Simulation summary

sinoite (Si2N2O), S hopping between interstitial positions, path: the lowest for long-range travel along one line, charge -2 by r²SCAN (remark: not checked against measurements) => lowest eigenvalue of the saddle-point elastic dipole tensor relative to the orientation-averaged ground state (positive for lattice expansion) -6.0 eV, middle eigenvalue of ΔP = P_saddle − ⟨P_ground state⟩, with ⟨ ⟩ the average over orientations (positive for lattice expansion) 1.9 eV, highest principal value of the activation elastic dipole tensor (saddle point minus orientation-averaged ground state, positive for expansion) 5.0 eV